Calculated properties

Q: What does transition-state theory on rev-vdW-DF2//r2SCAN+rVV10 give for the reaction Mo(NtBu)2(NMe2)2 → Mo(NtBu)2(NMe2)* + NMe2* (Mo(NtBu)2(NMe2)2 = bis(tert-butylimido)bis(dimethylamido)molybdenum) at a full inhibitor layer of acetic acid (bound by AcOH → C2H3O2* + ½ H2; 7.4 per nm²) on bare W(110) (1.48 nm² cell, gas at 10 Pa) (remark: not checked against measurements; from a constrained structure, not a true saddle; the final products' energy is unknown; the inhibitors move aside, over an unknown barrier; with estimated vibrations)?
A: The log10 of the net rate per site in s⁻¹, ignoring competing reactions (150 °C) is -89.4, the log10 of the net rate per site in s⁻¹, ignoring competing reactions (250 °C) is -73.6 and the log10 of the net rate per site in s⁻¹, ignoring competing reactions (350 °C) is -62.8.

Q: What does transition-state theory on HSE06-D3(BJ)//r2SCAN+rVV10 give for the reaction O-H* + SiMe3(NMe2) → O-SiMe3* + HNMe2 (SiMe3(NMe2) = (dimethylamino)trimethylsilane) on hydroxylated wurtzite ZnO(0001), with 5.6 bridging OH per nm² (1.08 nm² cell, gas at 10 Pa) (remark: r2SCAN+rVV10 missed its lab check on sticking probabilities; a lower path may exist; includes a rearrangement of the surface; the polar slab has an unscreened field; with estimated vibrations)?
A: The log10 of the net rate per site in s⁻¹, ignoring competing reactions (150 °C) is -3.3, the log10 of the net rate per site in s⁻¹, ignoring competing reactions (250 °C) is -3.3, the log10 of the net rate per site in s⁻¹, ignoring competing reactions (350 °C) is -3.3 and the log10 of the net rate per site in s⁻¹, ignoring competing reactions (450 °C) is -3.3.